DFT results

Within ωB97M-V//ωB97X-D3(BJ), the gas-phase dissociation SnCp(OH)⁻ (rearranged) → SnCp⁻ (rearranged) + OH (remark: not checked against measurements) is found to have a dissociation energy at 0 K of 3.75 eV. Within ωB97M-V//ωB97X-D3(BJ), the gas-phase fragmentation of the loose ion–neutral complex CF3OCH3⁻ to F⁻ + CH3OCF2 (parent molecule: methyl trifluoromethyl ether) (remark: not checked against measurements) is found to have a dissociation energy at 0 K of 2.64 eV. the gas-phase dissociation Ru(EtCp)Et(CO)⁺ → Ru(EtCp)Et + CO⁺ was studied in ωB97M-V//ωB97X-D3(BJ) (remark: not checked against measurements), where its dissociation energy at 0 K equals 9.35 eV. Within ωB97M-V//ωB97X-D3(BJ), the gas-phase dissociation WCp2⁻ → WCp⁻ + Cp (remark: not checked against measurements; a ground state's spin is unsure) is found to have a dissociation energy at 0 K of 5.60 eV.